Simulation summary

r2SCAN run on NaTl-type LiCd finished: wavelength (dip in reflectance) = 450 nm, reflectance (dip in reflectance) = 7 %
r2SCAN run on Mg2Pt3Ga5 in Cmc2_1, no. 36 finished: mean Bader charge (Mg) = 1.63 e, mean Bader charge (Pt) = -1.74 e, mean Bader charge (Ga) = 0.39 e